Compound	Case	Functional	E(ε) − E(0) [meV atom⁻¹]	Average in-plane stress (tensile positive) [GPa]
lautite (CuAsS)	+1% biaxial strain in the (001) plane	PET-OMAD-S (machine-learned potential)	0.992	0.834